Calculated properties

According to PET-MAD-S 1.6 (machine-learned potential), Suzuki-type Li6MgBr8 (Fm-3m) has a formation energy per atom of -1.84 eV atom⁻¹.